HfZrAu8 (space group #83) was studied in LDA (remark: doubtful: it includes the strain energy of another functional's geometry), where its formation energy equals -0.46 eV atom⁻¹.
Within PET-MAD-S 1.6 (machine-learned potential), Mo6GaSi (space group #200) is found to have a formation energy of -0.25 eV atom⁻¹.
HfTiAu2 (space group #99) was studied in OFR2, where its formation energy equals -0.52 eV atom⁻¹.
Within SCAN, TlSe-type InGaTe2 (space group #140) (remark: doubtful: it includes the strain energy of another functional's geometry) is found to have a formation energy of -0.30 eV atom⁻¹.
Within r2SCAN, In10PN (space group #10) is found to have a formation energy of 0.06 eV atom⁻¹.
RbNa2H3 (space group #71) was studied in r2SCAN+D3(BJ), where its formation energy equals -0.29 eV atom⁻¹.
Within LDA, In8PAs7 (space group #160) (remark: doubtful: it includes the strain energy of another functional's geometry) is found to have a formation energy of -0.20 eV atom⁻¹.
Hf2ZrNbN4 (space group #47) was studied in LDA (remark: doubtful: it includes the strain energy of another functional's geometry), where its formation energy equals -1.98 eV atom⁻¹.
ZnCd2STe2 (space group #21) was studied in LDA, where its formation energy equals -0.37 eV atom⁻¹.
Within r2SCAN, Cu3Sc2InO6 (space group #12) is found to have a formation energy of -2.18 eV atom⁻¹.
Ca2RuN2 (space group #139) was studied in r2SCAN+rVV10, where its formation energy equals -0.76 eV atom⁻¹.
Within SCAN, La2AgCuSi2 (space group P-6m2) is found to have a formation energy of -0.64 eV atom⁻¹.
Within rVV10, ZrTiGeS6 (space group #156) is found to have a formation energy of -1.13 eV atom⁻¹.
magnesium hafnate (space group #161) was studied in r2SCAN, where its formation energy equals -3.54 eV atom⁻¹.
NaTl2NbSe4 (space group #121) was studied in PET-MAD-S 1.6 (machine-learned potential), where its formation energy equals -0.88 eV atom⁻¹.
Ir2SnGeSe8 (space group #2) was studied in HSE06+D3(BJ), where its formation energy equals -0.35 eV atom⁻¹.
SrPtNi (space group #74) was studied in SCAN (remark: doubtful: it includes the strain energy of another functional's geometry), where its formation energy equals -0.55 eV atom⁻¹.
Within SevenNet-0 (machine-learned potential), TiTa2Sb (space group #131) is found to have a formation energy of -0.22 eV atom⁻¹.
Au2AgSn2 (space group #156) was studied in PET-OMat-S (machine-learned potential), where its formation energy equals -0.09 eV atom⁻¹.
Within SevenNet-l3i5+D3(BJ) (machine-learned potential), AsGaO2S (space group #99) is found to have a formation energy of -1.06 eV atom⁻¹.
Rb3K2I5 (space group Immm) was studied in r2SCAN, where its formation energy equals -1.78 eV atom⁻¹.
Within PBEsol, IrCu2Al (space group #10) is found to have a formation energy of -0.31 eV atom⁻¹.
Within r2SCAN, CsLuTeSe (space group #160) is found to have a formation energy of -1.75 eV atom⁻¹.
Within PBEsol, Rb2BaSrI6 (space group #146) is found to have a formation energy of -1.82 eV atom⁻¹.